First-principles data

Within HSE06 on r2SCAN geometries, an O atom (neighbours Ga at 1.90 Å (which has 4 O), Ga at 1.94 Å (3 O), Zn at 2.09 Å (4 O), In at 2.12 Å (6 O); 2.84 Å from the defect) at an O vacancy holding one H (charge -1; as H on metal; the missing O was bonded to 1 In, 1 Ga and 1 Zn; nearest metals In at 1.7 Å, Ga at 1.8 Å, Ga at 2.7 Å, Ga at 3.1 Å and In at 3.7 Å) in amorphous In-Ga-Zn-O (In:Ga:Zn = 3:2:1) (remark: such values missed their lab check; a learned potential made the glass; metals trap two of the electrons, and in HSE06 such forms are almost never as stable as charge +1; includes a lasting rearrangement of the glass; the sign means little, as η is near 1) is found to have a ¹⁷O quadrupole coupling C_Q (eQV_zz/h) of 2.23 MHz and a quadrupole asymmetry parameter η of 0.82.
Within HSE06 on r2SCAN geometries, an O atom (bonded to 1 In, 2 Ga and 1 Zn; 2.90 Å from the defect) at interstitial H (charge +1; as a hydroxyl; nearest metals Ga at 2.3 Å, Zn at 2.4 Å, Zn at 2.5 Å, Zn at 2.5 Å and Ga at 2.9 Å) in reduced-density amorphous InGaZnO₄ (ρ = 5.53 g cm⁻³) (remark: such values missed their lab check; a learned potential made the glass) is found to have a ¹⁷O quadrupole coupling C_Q (eQV_zz/h) of -2.25 MHz.
An O atom (bonded to 3 Ga; 2.92 Å from the defect) at interstitial H (charge -1; as H on metal; nearest metals Ga at 1.5 Å, Ga at 2.7 Å, Ga at 2.9 Å, In at 3.2 Å and Ga at 3.3 Å) in amorphous In-Ga-O with In:Ga = 1:5 was studied in r2SCAN (remark: such values missed their lab check; a learned potential made the glass; usually not the lowest form at this charge; includes a lasting rearrangement of the glass), where its ¹⁷O quadrupole coupling C_Q (eQV_zz/h) equals 6.98 MHz and its quadrupole asymmetry parameter η equals 0.30.
An O atom (bonded to 2 Ga and 2 Zn; 3.38 Å from the defect) at an O vacancy (charge 0; the missing O was bonded to 1 Ga and 2 Zn; nearest metals Ga at 1.5 Å, Zn at 1.8 Å, Zn at 2.1 Å, Ga at 2.8 Å and Ga at 3.3 Å) in amorphous Ga-Zn-O with Ga:Zn = 1:1 was studied in HSE06 on r2SCAN geometries (remark: such values missed their lab check; a learned potential made the glass), where its ¹⁷O quadrupole coupling C_Q (eQV_zz/h) equals -4.34 MHz.
Within r2SCAN, an O atom (bonded to 2 Ga and 2 Zn; 2.56 Å from the defect) at interstitial H (charge -1; as a hydroxyl; nearest metals Ga at 2.2 Å, Zn at 2.4 Å, Zn at 2.5 Å, Ga at 2.5 Å and Zn at 2.6 Å) in amorphous In-Ga-Zn-O (In:Ga:Zn = 1:2:1) (remark: such values missed their lab check; a learned potential made the glass; metals trap two of the electrons, and in HSE06 such forms are almost never as stable as charge +1; includes a lasting rearrangement of the glass) is found to have a ¹⁷O quadrupole coupling C_Q (eQV_zz/h) of 1.90 MHz and a quadrupole asymmetry parameter η of 0.59.
Within LAK on r2SCAN geometries, an O atom (bonded to 4 Zn; 3.16 Å from the defect) at interstitial H (charge -1; as a hydroxyl; nearest metals In at 2.4 Å, Zn at 2.5 Å, Zn at 2.5 Å, In at 2.6 Å and Zn at 3.4 Å) in amorphous In-Zn-O with In:Zn = 1:2 (remark: such values missed their lab check; a learned potential made the glass; it may ionize in a larger cell; metals trap two of the electrons, and in HSE06 such forms are almost never as stable as charge +1) is found to have a ¹⁷O quadrupole coupling C_Q (eQV_zz/h) of -1.52 MHz.
Within LAK on r2SCAN geometries, an O atom (bonded to 1 In and 3 Zn; 2.92 Å from the defect) at interstitial H (charge +1; as a hydroxyl; nearest metals Zn at 2.2 Å, Zn at 2.3 Å, Zn at 2.5 Å, Zn at 2.7 Å and Zn at 2.7 Å) in amorphous In-Zn oxide (In:Zn = 1:3) (remark: such values missed their lab check; a learned potential made the glass) is found to have a ¹⁷O quadrupole coupling C_Q (eQV_zz/h) of -1.32 MHz.
An O atom (bonded to 2 In and 1 Ga at 1.83 to 2.17 Å) in amorphous In-Ga-O with In:Ga = 1:1 (undefected host, quenched structure no. 7) was studied in r2SCAN with semicore states (remark: such values missed their lab check; a learned potential made the glass; the sign means little, as η is near 1), where its ¹⁷O quadrupole coupling C_Q (eQV_zz/h) equals 4.43 MHz.
Within LAK on r2SCAN geometries, an O atom (bonded to 2 Ga and 1 Zn; 3.02 Å from the defect) at an O vacancy holding one H (charge -1; as H on metal; the missing O was bonded to 2 Ga and 1 Zn; nearest metals Ga at 1.6 Å, Zn at 1.8 Å, Ga at 3.1 Å, Zn at 3.4 Å and Ga at 3.5 Å) in amorphous Ga-Zn-O with Ga:Zn = 2:1 (remark: such values missed their lab check; a learned potential made the glass; metals trap two of the electrons) is found to have a ¹⁷O quadrupole coupling C_Q (eQV_zz/h) of 2.68 MHz.
Within r2SCAN, an O atom (bonded to 2 In and 2 Zn; 3.15 Å from the defect) at interstitial H (charge -1; as H on metal; nearest metals In at 1.8 Å, In at 1.9 Å, Zn at 2.9 Å, In at 3.0 Å and In at 3.2 Å) in amorphous In-Zn-O with In:Zn = 2:1 (remark: such values missed their lab check; a learned potential made the glass; usually not the lowest form at this charge) is found to have a ¹⁷O quadrupole coupling C_Q (eQV_zz/h) of -2.30 MHz and a quadrupole asymmetry parameter η of 0.28.
An O atom (bonded to 3 In and 1 Zn; to 3 In without the defect; 3.10 Å from the defect) at an O vacancy holding one H (charge -1; as H on metal; the missing O was bonded to 4 In; nearest metals In at 2.1 Å, In at 2.1 Å, In at 2.5 Å, In at 2.6 Å and In at 2.8 Å) in amorphous In-Ga-Zn-O (In:Ga:Zn = 3:1:1) was studied in LAK on r2SCAN geometries (remark: such values missed their lab check; a learned potential made the glass; it may ionize in a larger cell; metals trap two of the electrons, and in HSE06 such forms are almost never as stable as charge +1), where its ¹⁷O quadrupole coupling C_Q (eQV_zz/h) equals 4.14 MHz.
An O atom (bonded to 3 Ga; 3.71 Å from the defect) at interstitial H (charge -1; as H on metal; nearest metals Ga at 1.6 Å, Ga at 2.3 Å, Ga at 2.8 Å, Ga at 2.9 Å and Zn at 3.0 Å) in amorphous Ga-Zn-O with Ga:Zn = 5:1 was studied in HSE06 on r2SCAN geometries (remark: such values missed their lab check; a learned potential made the glass; usually not the lowest form at this charge), where its ¹⁷O quadrupole coupling C_Q (eQV_zz/h) equals 6.29 MHz.
Within LAK on r2SCAN geometries, an O atom (bonded to 1 In, 1 Ga and 2 Zn at 1.91 to 2.20 Å) in amorphous In-Ga-Zn-O (In:Ga:Zn = 2:3:1) (undefected host, quenched structure no. 3) (remark: such values missed their lab check; a learned potential made the glass) is found to have a ¹⁷O quadrupole coupling C_Q (eQV_zz/h) of 2.24 MHz.
Within LAK on r2SCAN geometries, an O atom (bonded to 2 In and 2 Ga at 2.11 to 2.21 Å) in amorphous In-Ga oxide (In:Ga = 2:1) (defect-free, quenched sample 6) (remark: such values missed their lab check; a learned potential made the glass) is found to have a ¹⁷O quadrupole coupling C_Q (eQV_zz/h) of -2.55 MHz.
Within r2SCAN, an O atom (bonded to 1 Ga and 3 Zn; to 1 Ga and 2 Zn without the defect; 3.10 Å from the defect) at an O vacancy (charge 0; the missing O was bonded to 4 Zn; nearest metals Zn at 1.3 Å, Zn at 1.7 Å, Zn at 1.8 Å, Zn at 2.9 Å and Zn at 3.5 Å) in amorphous Ga-Zn oxide (Ga:Zn = 1:5) (remark: such values missed their lab check; a learned potential made the glass; the sign means little, as η is near 1) is found to have a ¹⁷O quadrupole coupling C_Q (eQV_zz/h) of -2.98 MHz and a quadrupole asymmetry parameter η of 0.97.
Within HSE06 on r2SCAN geometries, an O atom (bonded to 2 In and 2 Zn; 3.31 Å from the defect) at an O vacancy (charge 0; the missing O was bonded to 1 In and 2 Zn; nearest metals Zn at 1.4 Å, Zn at 1.7 Å, In at 1.9 Å, Zn at 3.4 Å and Zn at 3.5 Å) in amorphous In-Zn-O with In:Zn = 1:1 (remark: such values missed their lab check; a learned potential made the glass) is found to have a ¹⁷O quadrupole coupling C_Q (eQV_zz/h) of -1.89 MHz.